MoMnCo21B6 (F-43m)
functional: DFT (r2SCAN)
states at the Fermi level: 0.68 per eV per atom